1. (010) AlAu4Pd surface (Amm2), film 6.0 angstroms in thickness: N12 (remark: doubtful) electronic DOS in a window of about ±0.2 eV centered on the Fermi energy 0.278 states/eV per atom
2. (10-11) AuPd2Si4 surface (R-3m), film 10.0 angstroms in thickness: rev-vdW-DF2 electronic DOS in a window of about ±0.2 eV centered on the Fermi energy 0.321 states/eV per atom
3. MgYNi2Si2 (P-3m1), (11-20) surface, 8.1 Å film: MGGAC electronic DOS in a window of about ±0.2 eV centered on the Fermi energy 0.584 states/eV per atom
4. (110) TiZr2Mg2 surface (I4/mmm), film 6.4 angstroms in thickness: HSE06 electronic DOS in a window of about ±0.2 eV centered on the Fermi energy 0.918 states/eV per atom
5. (11-20) Al4RhIr2Ti surface (R-3m), film 10.7 angstroms in thickness: HISS (remark: not the ground state) electronic DOS in a window of about ±0.2 eV centered on the Fermi energy 0.230 states/eV per atom, near-EF spin polarization 1.15 %, highest spin magnetic moment among all atomic sites 1.366 Bohr magnetons
6. (100) ScSrAs surface (P4/nmm), film 6.4 angstroms in thickness: r²SCAN electronic DOS in a window of about ±0.2 eV centered on the Fermi energy 0.693 states/eV per atom
7. (10-10) hcp Ba surface (P63/mmc), film 7.5 angstroms in thickness: optB88-vdW electronic DOS in a window of about ±0.2 eV centered on the Fermi energy 1.940 states/eV per atom
8. RuNbTa2 (Fm-3m): LDA electronic DOS in a window of about ±0.2 eV centered on the Fermi energy 0.632 states/eV per atom, mean Fermi speed 5.015 10⁵ m/s
9. (110) SnNb8 surface (I4/mmm), film 13.9 angstroms in thickness: HSE12 electronic DOS in a window of about ±0.2 eV centered on the Fermi energy 0.854 states/eV per atom
10. Nb2Hf2CN2 (Imm2): PBEsol electronic DOS in a window of about ±0.2 eV centered on the Fermi energy 0.391 states/eV per atom, GH 143.9 GPa, Young's modulus E in the Hill approximation 362.9 GPa, νH 0.261, longitudinal wave velocity of the polycrystalline aggregate 6.371 km/s, polycrystalline shear wave velocity 3.623 km/s
11. (001) MoTa2Ge2Si4 surface (C2), film 13.2 angstroms in thickness: PBEsol electronic DOS in a window of about ±0.2 eV centered on the Fermi energy 0.606 states/eV per atom
12. (110) Zr3Sc2C4 surface (C2/m), film 12.5 angstroms in thickness: r²SCAN electronic DOS in a window of about ±0.2 eV centered on the Fermi energy 0.390 states/eV per atom
13. (010) AuCoHf2 surface (P21/m), film 8.3 angstroms in thickness: LDA electronic DOS in a window of about ±0.2 eV centered on the Fermi energy 0.780 states/eV per atom
14. PdF3 (P321), (10-10) surface, 10.9 Å film: LDA electronic DOS in a window of about ±0.2 eV centered on the Fermi energy 0.744 states/eV per atom
15. ZnRh4Sc3 (R-3m): r2SCAN+SOC electronic DOS in a window of about ±0.2 eV centered on the Fermi energy 0.289 states/eV per atom
16. (110) NiTaTi2 surface (P4/mmm), film 6.3 angstroms in thickness: PBEsol electronic DOS in a window of about ±0.2 eV centered on the Fermi energy 1.266 states/eV per atom